DFT results

* La₃CuSiSe₇ in P6₃, no. 173: r2SCAN + spin-orbit coupling VB spin splitting 100 meV, linear-in-k valence-band spin-splitting parameter 0.56 eV Å, spin-orbit-induced spin splitting in the conduction band 0.00 meV
* AgPbBiF₆ in P3̄1c, no. 163: r2SCAN + spin-orbit coupling VB spin splitting 0.00 meV, linear-in-k valence-band spin-splitting parameter 0.00 eV Å, spin-orbit-induced spin splitting in the conduction band 0.00 meV, spin-splitting coefficient α_CB 0.00 eV Å